Calculations on interstitial H in amorphous In-Ga-Zn oxide (In:Ga:Zn = 3:1:2) (168-atom sample no. 3, Fermi level at the conduction band minimum, against ½H2) with DD-PBE0 (remark: a learned potential made the glass; not checked against measurements) yield a formation energy at the most stable site (charge +1) of -0.94 eV, a formation energy at the most stable site (charge -1, counting only the hydride at -1) of 0.43 eV and a formation energy at the most stable site (charge -1, as a hydroxyl beside two trapped electrons) of 0.00 eV.

Calculations on a bilayer of WSSe (Se-W-S from the bottom) on WSe2 in AbA AcA stacking (stacking listed bottom to top, anions in uppercase, layers strained to a common in-plane lattice constant) with rev-vdW-DF2 (remark: not checked against measurements) yield an electrostatic potential step (vacuum above minus below) of -709.3 mV.

With transition-state theory on rev-vdW-DF2//r²SCAN+rVV10, we obtain for the reaction [C5H7O2]* + MoCl5 → Cl* + [C5H7O2]MoCl4* at a full inhibitor layer of acetylacetone (enol) (bound by Hacac + OH* → C5H7O2* + H2O; 3.3 per nm²), less one molecule per cell, on a-HfO2 slab with 6.7 surface OH per nm² (1.19 nm² supercell, gas pressure 10 Pa) (remark: not checked against measurements; its electronic state is in doubt; one patch of a glass that a learned potential made; with estimated vibrations) a log10 of the rate constant of the reaction from the adsorbed state in s⁻¹ (400 °C) of 4.8.

With transition-state theory on ωB97M-V//PBE0-D3(BJ), we obtain for the gas-phase reaction Te(NMe2)2 + H2O → Te(NMe2)(OH) + HNMe2 (remark: not checked against measurements; the barrier from the reactants' complex may be much higher) a log10 of the rate per molecule in s⁻¹ under 100 Pa of the co-reactant (200 °C) of -1.9, a log10 of the rate per molecule in s⁻¹ under 100 Pa of the co-reactant (300 °C) of -1.1 and a log10 of the rate per molecule in s⁻¹ under 100 Pa of the co-reactant (400 °C) of -0.5.

With r²SCAN, we obtain for an In atom (with a share of the trapped electrons; neighbours O at 2.06, 2.42 and 2.43 Å; nearest metal Zn at 3.14 Å; 2.84 Å from the defect) at interstitial H (charge -1; as a hydroxyl; nearest metals In at 2.6 Å, In at 2.7 Å, Ga at 2.8 Å, In at 2.8 Å and In at 3.0 Å) in InGaZnO4 quenched into the amorphous state at 270 K ps⁻¹ (remark: such values missed their lab check, which had only other elements; a learned potential made the glass; metals trap two of the electrons, and in HSE06 such forms are almost never as stable as charge +1; includes a lasting rearrangement of the glass) a quadrupole coupling C_Q of ¹¹⁵In of -540 MHz and a field-gradient asymmetry η of 0.16.

Calculations on gaseous TeHI (name: hydridoiodotellurium) with ωB97X-D3(BJ) yield a zero-point energy of 0.191 eV.

Calculations on the isolated neutral Al–Cr diatomic system (lowest-energy electronic solution found, vs. two non-interacting atoms) with scalar-relativistic Hartree-Fock (remark: not checked against measurements) yield an interaction energy (0.45 Å apart) of 897.4 eV, an interaction energy (0.5 Å apart) of 663.9 eV, an interaction energy (0.6 Å apart) of 394.8 eV, an interaction energy (0.7 Å apart) of 253.4 eV, an interaction energy (0.8 Å apart) of 167.2 eV and an interaction energy (0.9 Å apart) of 108.1 eV.

With PBE0-D3(BJ), we obtain for the gas-phase reaction SiH3(nPr) → SiH2 + C3H8 (remark: the same calculation in ωB97M-V missed its lab check) an activation enthalpy at 298 K (one step) of 278.7 kJ/mol and an activation entropy at 298 K and 1 bar (one step) of 10 J/(mol K).

With HISS, we obtain for oxygen interstitial near the heterointerface of an amorphous SiO2 film on amorphous InGaZnO4 (in the amorphous InGaZnO4 layer, 6.2 Å away from interface 2, +2 state bound to 1 In + 1 O + 1 Zn, -2 state to 2 Ga + 1 In + 1 Zn) (remark: one site in one model; the defect moves or rebonds away from this site; the same calculation in HSE06 missed its lab check) an effective correlation energy U (charge 0) of 1.51 eV.

With RPBE//rev-vdW-DF2, we obtain for Zn(Me-amd) adsorbed on Ru(0001) (Me-amd: N,N'-dimethylacetamidinate) (remark: the same calculation in rev-vdW-DF2 missed its lab check; some starts fell apart, so it may be short-lived) a formation energy (against Zn(s), CH4(g), NH3(g) and H2(g)) of 4.82 eV.

With transition-state theory on HSE06-D3(BJ)//r²SCAN+rVV10, we obtain for the reaction Cl* + H* → HCl(g) (recombinative desorption) at neighbouring atoms of two dimers in one row (Si-Cl and Si-H) on otherwise clean 2×1-reconstructed Si(001) with the first atom's dimer partner replaced by one As atom (2.36 nm² surface cell) (remark: r2SCAN+rVV10 missed its lab check on barriers; the saddle may be that of another motion) a log10 of the rate constant of crossing the barrier in s⁻¹ (400 °C) of -7.5, a log10 of the rate constant of crossing the barrier in s⁻¹ (600 °C) of -2.4, a log10 of the rate constant of crossing the barrier in s⁻¹ (800 °C) of 0.8 and a log10 of the rate constant of crossing the barrier in s⁻¹ (1000 °C) of 3.1.

With B3LYP-D4/C-PCM with no outer waters, we obtain for the InF5(H2O)²⁻ ion in water solution (octahedral, S = 0) a shortest bond length from In to F of 2.093 Å, a longest bond length from In to F of 2.098 Å and a bond length from In to water of 2.366 Å.

Calculations on the initial uptake of trimethylaluminium after the inhibitor (dimethylamino)trimethylsilane (100 Pa; a full layer wherever it stays) on pair of bare W(110) and, as its reference, amorphous SiO2 with 4.1 OH/nm² (partial pressure of the precursor: 10 Pa) with transition-state theory on rev-vdW-DF2//r²SCAN+rVV10 (no better than guessing on published processes) (remark: this method missed its lab check on sticking probabilities; first steps on ideal surfaces, not a film's selectivity; one patch of a glass that a learned potential made; the limits are for a further step that takes 1 s or no time; the slab has a lower form; this approach missed its lab check on selectivity; uptake on SiO2 is rough; uptake on W(110) is rough) yield a lower limit of log10 of the uptake rate on W(110) over that on SiO2 (150 °C) of 12.9, a lower limit of log10 of the uptake rate on W(110) over that on SiO2 (250 °C) of 10.6, a upper limit of log10 of the uptake rate on W(110) over that on SiO2 (150 °C) of 16.7 and a upper limit of log10 of the uptake rate on W(110) over that on SiO2 (250 °C) of 15.0.

With PBEsol on r²SCAN+rVV10 geometries, we obtain for La-substituted SrTiO3 perovskite (2 La replacing Sr, 1 Sr vacancy, 4-f.u. cell) (lowest arrangement found, stress-free, space group Amm2, pseudocubic axes a ≤ b ≤ c) (remark: not checked against measurements) a mean Born effective charge of Ti along a of 6.93 e, a mean Born effective charge of Ti along b of 6.78 e, a mean Born effective charge of Ti along c of 7.03 e, a mean Born effective charge of O along a of -3.22 e, a mean Born effective charge of O along b of -3.22 e and a mean Born effective charge of O along c of -3.21 e.

With HSE06 (partly with r²SCAN force constants) + T-matrix and Boltzmann transport, we obtain for P on O's site in wurtzite BeO (P63mc) (neutral, 1 unpaired electron, 1e20 defects/cm³) (remark: the same calculation in r2SCAN missed its lab check; leaves out scattering by the defect's spin or reorientation; the change in the bonds probably reaches beyond the atoms calculated; from a small supercell, whose images affect the defect strongly) a mean phonon-defect scattering rate from the force-constant change alone (3 THz) of 4.2 ns⁻¹, a mean phonon-defect scattering rate from the force-constant change alone (4 THz) of 18 ns⁻¹, a mean phonon-defect scattering rate from the force-constant change alone (6 THz) of 160 ns⁻¹, a mean phonon-defect scattering rate from the force-constant change alone (8 THz) of 170 ns⁻¹, a mean phonon-defect scattering rate from the force-constant change alone (12 THz) of 140 ns⁻¹ and a mean phonon-defect scattering rate from the force-constant change alone (16 THz) of 130 ns⁻¹.

With LAK + Landauer transport, we obtain for Sc at the Σ11 (113)[1-10] STGB of Ir (fcc) (substitutional at Ir site, 8.16 solute atoms/nm²) (remark: the same calculation in r2SCAN missed its lab check on pure metals' clean boundaries; may not be converged) a specific resistance added to the clean boundary's of 1.11 fΩ m², a specific resistance of 1.41 fΩ m², a mean electron reflection probability of 73.8 % and a Landauer conductance per area of 0.5245 ×10¹⁵ S/m².

With HSE06 on r²SCAN geometries, we obtain for an O atom (neighbours In at 2.05 Å (which has 5 O), In at 2.10 Å (5 O), In at 2.12 Å (4 O); 2.32 Å from the defect) at an O vacancy (charge +1; the missing O was bonded to 3 In; nearest metals In at 1.8 Å, In at 2.1 Å, In at 2.3 Å, In at 3.1 Å and Ga at 3.3 Å) in amorphous 2:1:1 indium-gallium-zinc oxide (remark: a learned potential made the glass; it may ionize in a larger cell; this form is never the stable one in HSE06) a net s spin on the atom (in its PAW sphere) of 0.011 electrons and a net p spin on the atom (in its PAW sphere) of 0.031 electrons.

Calculations on the isolated neutral F–Mg diatomic system (most stable electronic state found, plus sign indicates excess positive charge on the Mg side) with scalar-relativistic r²SCAN yield a dipole moment (0.4 Å apart) of -1.85 D, a dipole moment (0.45 Å apart) of -3.10 D, a dipole moment (0.5 Å apart) of -3.26 D, a dipole moment (0.6 Å apart) of -3.35 D, a dipole moment (0.7 Å apart) of -3.38 D and a dipole moment (0.8 Å apart) of 1.06 D.

With r²SCAN, we obtain for Y replacing Ni in MnP-type nickel monosilicide (remark: not checked against measurements) a relaxation volume of 22.6 Å³, a slope of the formation energy with tensile biaxial strain in the (001) plane of -127 meV/% and a slope of the formation energy with tensile strain under uniaxial stress along [100] of -31 meV/%.

With HSE06, we obtain for a near-interface Ge dangling bond backed by three Ge, GeO2 on Ge(001) (1.5 Å into the Ge from interface 2, total charge 0, reaction: Ge• + HF → Ge-F + H) (remark: one path at one site in one model; the released atom ends up bonded, not free; the reactants have a lower arrangement; not checked against measurements) a reaction energy (final less initial state) of 0.63 eV.

Calculations on tetragonal BaTiO3 with Sr replacing Ba at the 180° domain wall on (100) (a and b constrained to SrTiO3 substrate values, total defect charge q = 0, defect at x, y, z = (0, 0, 0) in the non-polar parent phase cell, one per 65 Å² of wall area, no bowing or kinks during wall motion) with r²SCAN+rVV10 (remark: not checked against measurements) yield a barrier for the wall to step through the defect (easier direction) of 0.281 eV, a barrier for the wall to step through the defect (harder direction) of 0.314 eV, a highest overall climb for the wall to pass the defect (easier direction) of 0.315 eV, a highest overall climb for the wall to pass the defect (harder direction) of 0.315 eV and a barrier for the same area of wall without the defect of 0.296 eV.

Calculations on the etch step (*Ge)2(*GeCl)GeCl + H(g) → (*Ge)(*GeCl)GeHCl + *Ge• (H• breaking the Ge-Ge back bond) on (2×1)-reconstructed Ge(100) carrying one Cl on every dimer atom (1.28 nm² surface cell) with RPBE//r²SCAN+rVV10 (remark: not checked against measurements; its electronic state is in doubt) yield a reaction energy (from the separated reactants to the product) of -0.80 eV.

Calculations on a Cl atom (in Cl3Hf; bonded to Hf, and to Ti of the surface; one of 2 alike) of the adsorbed product of the step HfCl4 → HfCl3* + Cl* on clean (101)-oriented anatase-type TiO2 surface (surface coverage 0.86 nm⁻²) with r²SCAN ΔSCF on r²SCAN+rVV10 geometries (remark: its lab check passed, but had no case like this; the product may have lower forms) yield a core-level Cl 2p3/2 binding energy (from the vacuum level of the adsorbate-free surface, calibrated to one measured line) of 203.73 eV.

Calculations on rutile TiO2 with 1 Be_Ti and 1 V_O per 16-f.u. cell (lowest-energy config. found, stress = 0, SG P1, ideal rutile axes, a ≤ b) with PBEsol (remark: not checked against measurements; the rutile cell is partly reconstructed; the rutile cell can't hold a distortion that may lower it) yield a lattice constant a of 4.589 Å, a lattice constant b of 4.651 Å, a lattice constant c of 2.928 Å, a volume per formula unit of 31.24 Å³ and a largest deviation of a cell angle from 90° of 0.8 degrees.

Calculations on O_i near the interfaces of HfO2 with a SiO2 interlayer on Si(001) (in amorphous SiO2, 1.1 Å from interface 1 (SiO2 on the top Si(001) surface), bonded to 2 Si for q = 0 and 2 Si for q = -2) with HSE06 (remark: one site in one model; the defect moves or rebonds away from this site; not converged with the cell's size; its depth differs with its charge; this method missed its lab check) yield an effective correlation energy U (charge -1) of -8.92 eV.

With PBEsol, we obtain for C54 TiSi2 with Al substituted on Ti sites at the (011) twin boundary (one impurity atom per 1.13 nm², a being the shortest cell edge and c the longest) (remark: not checked against measurements; the fracture surfaces are metastable) a Rice-Wang change in the work of separation per solute atom (negative if embrittling) (solute at its most stable site on either fracture surface) of -1.94 eV.

With ωB97M-V//ωB97X-D3(BJ), we obtain for gaseous FeI2(CO)2⁻ (quartet, anion of: dicarbonyldiiodoiron) an electronic energy of the doublet relative to the quartet of 0.51 eV.

With RPBE//rev-vdW-DF2, we obtain for the Langmuir–Hinshelwood step Al(CH3)(a) + H(a) → Al(a) + CH4(a) on the (110) face of W (remark: this method puts whole depositions too far uphill) a reaction energy (each species adsorbed separately) of 0.78 eV.

With HSE06, we obtain for Si replacing Zr in monoclinic zirconia (#14) (overall spin moment 0 μB when the defect charge is 0, 1 μB when it is -1, metastable arrangement when it is -1) (remark: from an extrapolated curve; such barriers missed their lab check, and real ones can be far lower) a classical capture barrier from the configuration-coordinate curves (electron capture at charge 0) of 0.12 eV and a Marcus capture barrier (electron capture at charge 0) of 0.13 eV.

Calculations on silicon with r²SCAN yield a distance from Si to Si (the 4 nearest Si) of 2.36 Å and a stretching force constant between Si and Si (the 4 nearest Si) of 7.8 eV/Å².

With PBEsol on r²SCAN geometries, we obtain for the model's 26 Hf atoms bonded to seven O in the amorphous HfO2 in a stack of metal-insulator-metal stack (amorphous HfO2, TaN(001) electrodes) (remark: atoms' shifts narrowly missed their lab check; one small model of the interface; the shift's zero is unsure by a few tenths of an eV; the frozen core made Hf's shifts 21% too large in test molecules) a mean initial-state Hf 4f binding-energy shift (relative to the mean line 3 to 5.5 Å from the metal in the amorphous HfO2) of 0.00 eV, a lowest initial-state Hf 4f binding-energy shift (relative to the mean line 3 to 5.5 Å from the metal in the amorphous HfO2) of -0.53 eV and a highest initial-state Hf 4f binding-energy shift (relative to the mean line 3 to 5.5 Å from the metal in the amorphous HfO2) of 0.61 eV.

With HSE06, we obtain for the N dopant at the O site of amorphous In-Zn-O with cation ratio In:Zn = 5:1 (O site, d(In–O) = 2.06, 2.13, 2.24 Å in the defect-free cell, EF = E_CBM, chemical potentials from ½N2 and ½O2) (remark: a learned potential made the glass; not checked against measurements, and a related check on crystals missed; one site in one model) a formation energy (charge -1) of 4.55 eV.